When Cu₂Sn₄Sr₃ [C2/m] is calculated with r²SCAN, the interband part of Im ε(ω) at a photon energy of 3 eV is 11 and the interband part of Im ε(ω) at a photon energy of 5 eV is 6.0.